{"formula": "hexagonal Ag3 Al2 La1", "sg": "P6/mmm", "xc": "r²SCAN+rVV10", "density of electronic states g(E) within roughly 0.2 eV on either side of the Fermi level [states/eV per atom]": 0.488}
{"formula": "Zr2VCo2Cu", "sg": "P1", "xc": "PBEsol", "formation energy per atom [eV/atom]": -0.25}
{"formula": "Mo2Pt2Se5Te3", "sg": "P3m1", "xc": "r²SCAN+rVV10", "density of electronic states g(E) within roughly 0.4 eV on either side of the Fermi level [states/eV per atom]": 0.429}
{"formula": "monoclinic Al1 Ga2 Hf6 N3", "sg": "C2/m", "xc": "AM05", "density of electronic states g(E) within roughly 0.4 eV on either side of the Fermi level [states/eV per atom]": 0.341}
{"formula": "trigonal Al2 B1 N2 Sb1", "sg": "P3m1", "xc": "r²SCAN+rVV10", "formation energy per atom [eV/atom]": -0.60}
{"formula": "In4AlP3Bi2", "sg": "I-4m2", "xc": "vdW-DF2", "formation energy per atom [eV/atom]": -0.12}
{"formula": "Pt8Al", "sg": "I4/mmm", "xc": "PET-MAD-S 1.6 (machine-learned potential)", "formation energy per atom [eV/atom]": -0.33}
{"formula": "TaNbPd", "sg": "P4/nmm", "xc": "PET-OMat-S (machine-learned potential)", "bulk modulus B [GPa]": 180}
{"formula": "ε-iron monosilicide", "sg": "P2_13", "xc": "N12", "absorption edge at α = 10 μm⁻¹ [eV]": 0.337, "reflectance at 589 nm [%]": 48.79, "optical constant n at 589 nm": 4.217, "k (589 nm)": 2.392, "optical constant n at 193 nm": 2.844, "k (193 nm)": 3.103}
{"formula": "monoclinic N4 Sc3 V1", "sg": "P2/c", "xc": "r2SCAN", "⟨d⟩ from the V site to its 6 NNs [angstrom]": 2.163}
{"formula": "Heusler TiCo2Ga", "xc": "AM05", "density of electronic states g(E) within roughly 0.2 eV on either side of the Fermi level [states/eV per atom]": 0.598, "mean Fermi speed [10⁵ m/s]": 2.623, "DOS spin polarization near EF [%]": 42.63, "G_Hill [GPa]": 87.71, "Young's modulus (Voigt–Reuss–Hill average) [GPa]": 229.7, "elastic stiffness constant C11 [GPa]": 268.4}
{"formula": "tetragonal zinc metaborate (ZnB2O4)", "sg": "I4/m", "xc": "PBEsol", "bulk modulus B [GPa]": 59}
{"formula": "TiMoCo3Ga3", "sg": "P-4m2", "xc": "PBEsol", "mass density [g/cm^3]": 8.661, "mean nearest-neighbor separation [angstrom]": 2.525, "lattice parameter a [angstrom]": 3.570, "c [angstrom]": 7.971, "⟨d⟩ from the Ga site to its 12 NNs [angstrom]": 2.641}
{"formula": "rhombohedral K1 Pr1 S2", "sg": "R-3m", "case": "biaxial ε∥ = -0.8%, (0001) plane", "xc": "vdW-DF2", "total magnetic moment per atom [μ_B/atom]": 0.50}
{"formula": "Zn4TeSSe2", "sg": "Pm", "case": "Pm order with 62% unlike pairs", "xc": "HSE06", "calculated band gap Eg [eV]": 1.76}
{"formula": "trigonal Cd1 Ge1 O6 Te1", "sg": "P312", "xc": "PBEsol", "calculated Eg^dir [eV]": 2.213}
{"formula": "orthorhombic ordered HgGe0.5Si0.5As2", "sg": "Aem2", "xc": "PET-OMAD-S (machine-learned potential)", "G_Hill [GPa]": 23.54, "Young's modulus (Voigt–Reuss–Hill average) [GPa]": 62.48, "maximum zone-centre vibrational frequency of the computational cell [cm-1]": 388.2, "energy difference ΔE with respect to the I-4 ordered configuration [meV/atom]": 35.60, "isotropic Poisson ratio (VRH)": 0.327, "longitudinal sound velocity vl (polycrystalline) [km s⁻¹]": 3.687}
{"formula": "monoclinic Ba4 Li1 Pt1", "sg": "C2/m", "xc": "r²SCAN+rVV10", "average volume per atom [Å3/atom]": 50.2}
{"formula": "rhombohedral Bi1 Fe1 In2 O6", "sg": "R3", "xc": "r2SCAN", "remark": "not the ground state", "elastic stiffness constant C33 [GPa]": 193.8, "elastic stiffness constant C44 [GPa]": 55.81, "maximum spin magnetic moment on a single atom [Bohr magnetons]": 4.033, "isotropic Poisson ratio (VRH)": 0.347, "longitudinal sound velocity vl (polycrystalline) [km s⁻¹]": 5.628, "S-wave velocity of the polycrystalline material [km s⁻¹]": 2.723}
{"formula": "HgSn2Se3", "sg": "I4/mmm", "xc": "PBEsol", "calculated band gap Eg [eV]": 0.00}
{"formula": "trigonal Cs2 I6 U1", "sg": "P-3m1", "xc": "PBEsol+U", "total magnetic moment per atom [μ_B/atom]": 0.22}
{"formula": "orthorhombic ordered Sc3Zr0.5Ti0.5", "sg": "Pmm2", "xc": "HSE06", "calculated band gap Eg [eV]": 0.00}
{"formula": "In2Ga2PSb3", "sg": "P3m1", "case": "-2.4% biaxial strain in the (0001) plane", "xc": "LDA", "calculated band gap Eg [eV]": 0.00}
{"formula": "hexagonal H1 Ho1 Te1", "sg": "P-6m2", "xc": "PBEsol+SOC", "remark": "not the ground state", "total magnetic moment per atom [μ_B/atom]": 1.26}